Simulation summary

HSE predicts that the (1 0 0) surface plane of monoclinic ordered In<sub>0.6</sub>Al<sub>0.4</sub>P (C2, monoclinic) (t<sub>film</sub> = 9.0 Å) has an ionization energy of 5.0 eV.
r²SCAN gives a 2D sheet of monoclinic ordered Sn<sub>0.5</sub>Ge<sub>0.5</sub>Se<sub>2</sub> (C2/c, monoclinic) (2 layers thick) an ionization energy of 6.1 eV.
vdW-DF3-opt2 gives the (1 0 0) surface plane of tetragonal Sn<sub>2</sub>ZnBeAs<sub>4</sub> (I-4, tetragonal) (t<sub>film</sub> = 14.3 Å) an ionization energy of 5.0 eV.
vdW-DF3-opt1 gives a sheet of Hf3Zr2Se10 (C2/m) (1 layer) an ionization energy of 5.7 eV.